r2SCAN meta-GGA gives Al impurity at the bcc-Mo Σ13(510)[001] STGB (on a Mo site at a distance of 3.5 Å from the grain boundary plane, 1 solute atom per 0.76 nm² of boundary) (remark: this method missed its lab check) a solute segregation energy, referenced to a substitutional site in bulk Mo (negative values favour segregation) of 0.14 eV.